DFT results

| crystal | case | method | remark | Bader charge on the reacting Ge in the TS [e] | Bader charge on the reacting F in the TS [e] |
|---|---|---|---|---|---|
| rutile GeO2(110) covered by 5.6 terminal F and 5.6 bridging F atoms per nm² | etch step *GeF2 + *O + HF(g) + H2O(g) → *GeF2-F + *O-H + H2O(g) (HF splitting its H-F bond over GeF2 and O, with H2O as the proton's relay), initial-state d(Ge–O) = 1.84, 1.84, 1.86, 1.86 Å, d(Ge–F) = 1.92, 1.92 Å, 1.07 nm² surface cell | r²SCAN+rVV10 | other bonds change too; sensitive to the slab's thickness; the saddle covers only part of the step; charges from the smooth valence density | 2.58 | -0.72 |